First-principles data

| compound | symmetry | functional | Voigt–Reuss–Hill shear modulus [GPa] | E_VRH [GPa] | elastic stiffness constant C11 [GPa] | elastic stiffness constant C12 [GPa] | elastic stiffness constant C13 [GPa] | elastic stiffness constant C33 [GPa] |
|---|---|---|---|---|---|---|---|---|
| rhombohedral Ru6Nb4Ta3 | R-3m, No. 166 | PET-OMat-S (machine-learned potential) | 70.10 | 190.3 | 331.4 | 154.2 | 173.6 | 341.4 |
| Au7Li | I4/mmm | PET-OMat-S (machine-learned potential) | 19.89 | 56.43 | 134.3 | 111.7 | 104.1 | 129.9 |